Simulation summary

With PW91, we obtain for trigonal FeMo2 (No. 164) a near-Fermi-level density of states (DOS, window half-width ≈ 0.2 eV) of 0.681 states/eV per atom, a Fermi-surface average of vF of 4.988 10⁵ m/s, a spin polarization near EF of 16.41 % and a highest spin moment of any atom of 2.462 μB.
Calculations on a (0001)-oriented surface of rhombohedral Zr3CN (No. 148) (5.3 Å film) with DFT-PBEsol yield a near-Fermi-level density of states (DOS, window half-width ≈ 0.2 eV) of 0.777 states/eV per atom.
Calculations on a (100) thin film of MgGeO3 (about 11 Å thick (on the ordered crystal's own axes), with Se for the outermost O) with DFT-PBE (remark: doubtful) yield a near-Fermi-level density of states (DOS, window half-width ≈ 0.2 eV) of 0.113 states/eV per atom.
With WC, we obtain for NaBi (P4/mmm) a near-Fermi-level density of states (DOS, window half-width ≈ 0.2 eV) of 0.404 states/eV per atom.
Calculations on the (001) surface of MoFe2B4 (Immm) (12.5 Å film) with DFT (LDA) yield a near-Fermi-level density of states (DOS, window half-width ≈ 0.2 eV) of 0.579 states/eV per atom, a spin polarization near EF of -46.42 % and a highest spin moment of any atom of 1.532 μB.
Calculations on a (001)-oriented surface of tetragonal Ru2Al3 (No. 139) (7.1 Å film) with DFT (LDA) (remark: doubtful) yield a near-Fermi-level density of states (DOS, window half-width ≈ 0.2 eV) of 0.210 states/eV per atom.
With PW91, we obtain for CuAl2 (Cmmm) a near-Fermi-level density of states (DOS, window half-width ≈ 0.2 eV) of 0.342 states/eV per atom.
Calculations on the (110) surface of ScTaMnCo (P4mm) (4.3 Å film) with DFT-r2SCAN (remark: doubtful) yield a near-Fermi-level density of states (DOS, window half-width ≈ 0.2 eV) of 1.013 states/eV per atom.
With DFT-r2SCAN, we obtain for monoclinic PtCu5 (No. 12) a near-Fermi-level density of states (DOS, window half-width ≈ 0.2 eV) of 0.302 states/eV per atom.
With optB86b-vdW, we obtain for a (110)-oriented surface of B2 AuMg (9.2 Å film) a near-Fermi-level density of states (DOS, window half-width ≈ 0.2 eV) of 0.349 states/eV per atom.
With DFT-PBEsol, we obtain for a (100) thin film of NiSi (about 8 Å thick) (remark: doubtful) a near-Fermi-level density of states (DOS, window half-width ≈ 0.2 eV) of 0.551 states/eV per atom.
Calculations on a (100) thin film of In (about 8 Å thick, with Sn for the outermost In) with DFT (LDA) (remark: doubtful) yield a near-Fermi-level density of states (DOS, window half-width ≈ 0.2 eV) of 0.499 states/eV per atom.
Calculations on a (111)-oriented surface of cubic TiAg3 (No. 221) (9.4 Å film) with DFT (LDA) yield a near-Fermi-level density of states (DOS, window half-width ≈ 0.2 eV) of 1.219 states/eV per atom, a spin polarization near EF of 55.03 % and a highest spin moment of any atom of 1.550 μB.
Calculations on a (11-20) film of TaN (about 7 Å thick, with W for the outermost Ta) with RPBE yield a near-Fermi-level density of states (DOS, window half-width ≈ 0.2 eV) of 0.520 states/eV per atom.
With DFT-PBE, we obtain for the (010) surface of NaHfGa8 (C2/m) (4.5 Å film) a near-Fermi-level density of states (DOS, window half-width ≈ 0.2 eV) of 0.442 states/eV per atom.
Calculations on a (001) thin film of NaHg (about 8 Å thick, with Au for the outermost Hg) with DFT (LDA) yield a near-Fermi-level density of states (DOS, window half-width ≈ 0.2 eV) of 0.351 states/eV per atom.
With DFT-PBEsol, we obtain for a (110)-oriented surface of orthorhombic AgCuAl2 (No. 47) (8.2 Å film) a near-Fermi-level density of states (DOS, window half-width ≈ 0.2 eV) of 0.333 states/eV per atom.
With PBE+D3(BJ), we obtain for a nanosheet of monoclinic VSnS3Se (No. 11) (2 layers) a near-Fermi-level density of states (DOS, window half-width ≈ 0.2 eV) of 0.483 states/eV per atom, a spin polarization near EF of 54.04 % and a highest spin moment of any atom of 0.797 μB.
Calculations on B11 ZrAg with DFT-PBEsol yield a near-Fermi-level density of states (DOS, window half-width ≈ 0.2 eV) of 0.560 states/eV per atom and a Fermi-surface average of vF of 4.784 10⁵ m/s.
Calculations on the (100) surface of SrAg2As2 (P4/nmm) (6.6 Å film) with DFT-PBEsol yield a near-Fermi-level density of states (DOS, window half-width ≈ 0.2 eV) of 0.487 states/eV per atom.
Calculations on the (010) surface of Ta2AsP (Imm2) (6.8 Å film) with DFT-PBE yield a near-Fermi-level density of states (DOS, window half-width ≈ 0.2 eV) of 0.501 states/eV per atom.
With DFT-r2SCAN, we obtain for orthorhombic TiSe (No. 62) a near-Fermi-level density of states (DOS, window half-width ≈ 0.2 eV) of 0.526 states/eV per atom.
Calculations on a (10-10)-oriented surface of rhombohedral TiTaC2 (No. 166) (4.5 Å film) with DFT (LDA) yield a near-Fermi-level density of states (DOS, window half-width ≈ 0.2 eV) of 0.718 states/eV per atom.
Calculations on a (111)-oriented surface of L12 ScAl3 (11.8 Å film) with DFT-r2SCAN yield a near-Fermi-level density of states (DOS, window half-width ≈ 0.2 eV) of 0.426 states/eV per atom.